DFT results

We ran DFT-r2SCAN on Rb2As3 (space group Fmmm) and found that its calculated density is 3.67 g/cc, its energy relative to the most stable decomposition products is -28 meV/atom and its E$_{coh}$ is 2.57 eV per atom.
We ran r2SCAN+rVV10 on CsCaI$_3$ (space group No. 194) and found that its calculated density is 4.10 g/cc, its energy relative to the most stable decomposition products is 25 meV/atom and its E$_{coh}$ is 3.30 eV per atom. As measured, CsCaI3 (Pnma) has a density of 4.1 g/cm³ (single crystal).
When KCa3N (space group P63/mmc) is calculated with r2SCAN+rVV10, the calculated density is 1.57 g/cc, the energy relative to the most stable decomposition products is 166 meV/atom, the E$_{coh}$ is 2.87 eV per atom and the DOS at E$_F$ is 0.56 per eV per atom.
When KBa$_2$AgO$_4$ (space group No. 123) is calculated with r2SCAN+rVV10, the calculated density is 5.77 g/cc, the energy relative to the most stable decomposition products is 37 meV/atom and the E$_{coh}$ is 4.36 eV per atom.
When BaSr2TiO5 (space group Immm) is calculated with DFT-r2SCAN, the calculated density is 5.37 g/cc, the energy relative to the most stable decomposition products is 29 meV/atom and the E$_{coh}$ is 5.94 eV per atom.
We ran DFT-r2SCAN on CsK$_2$AuO$_2$ (space group No. 58) and found that its calculated density is 4.96 g/cc, its energy relative to the most stable decomposition products is 11 meV/atom and its E$_{coh}$ is 3.07 eV per atom.
We ran DFT-r2SCAN on tetragonal ZrAl$_3$ and found that its calculated density is 4.15 g/cc, its energy relative to the most stable decomposition products is -70 meV/atom, its E$_{coh}$ is 4.64 eV per atom and its DOS at E$_F$ is 0.24 per eV per atom. As measured, it has a density of 4.1 g/cm³ (tetragonal).
When valentinite (Sb$_2$O$_3$) is calculated with r2SCAN+rVV10, the calculated density is 5.94 g/cc and the E$_{coh}$ is 4.28 eV per atom. As measured, it has a density of 5.67 g/cm³ (orthorhombic (valentinite), 298 K). As measured, Sb2O3 (phase not stated) has a cohesive energy of 4.14 eV per atom (heats of formation).
We ran r2SCAN+rVV10 on NaBe$_4$AlP$_4$ (space group No. 119) and found that its calculated density is 2.21 g/cc, its energy relative to the most stable decomposition products is 89 meV/atom and its E$_{coh}$ is 3.88 eV per atom.
When Ra$_2$TiO$_4$ (space group No. 33) is calculated with DFT-r2SCAN, the calculated density is 7.07 g/cc, the energy relative to the most stable decomposition products is -45 meV/atom and the E$_{coh}$ is 5.90 eV per atom.
We ran r2SCAN+rVV10 on PbCr$_2$S$_4$ (space group No. 10) and found that its calculated density is 5.00 g/cc and its E$_{coh}$ is 4.17 eV per atom. In experiments on PbCr2S4 (hexagonal), the density is 4.756 g/cm³ (calculated from measured lattice parameters, X-ray density).
We ran r2SCAN+rVV10 on Y$_3$MgRu$_2$ (space group No. 123) and found that its calculated density is 6.12 g/cc, its energy relative to the most stable decomposition products is -5 meV/atom, its E$_{coh}$ is 4.99 eV per atom and its DOS at E$_F$ is 0.59 per eV per atom.
When CuNiCr2O6 (space group R3) is calculated with r2SCAN+U, the calculated density is 5.62 g/cc and the energy relative to the most stable decomposition products is 37 meV/atom.
We ran r2SCAN+D4 on (C$_4$H$_5$O$_2$N$_3$)(NH$_3$) (space group No. 1) and found that its calculated density is 1.56 g/cc.
When Nb$_2$RhH$_2$ (space group No. 139) is calculated with DFT-PBE, the calculated density is 9.01 g/cc, the energy relative to the most stable decomposition products is -19 meV/atom, the E$_{coh}$ is 5.18 eV per atom and the DOS at E$_F$ is 0.23 per eV per atom.
We ran r2SCAN+rVV10 on Cs$_2$SnH$_2$Cl$_4$ (space group No. 12) and found that its calculated density is 3.41 g/cc, its energy relative to the most stable decomposition products is 84 meV/atom and its E$_{coh}$ is 3.06 eV per atom.